First-principles data

An O atom (bonded to 1 In and 2 Ga at 1.83 to 2.27 Å) in reduced-density amorphous InGaZnO$_4$ (ρ = 4.75 g cm⁻³) (pristine structure from quench run 3) was studied in LAK on r²SCAN geometries (remark: such values missed their lab check; a learned potential made the glass), where its C_Q (e²qQ/h) of ¹⁷O equals 4.55 MHz.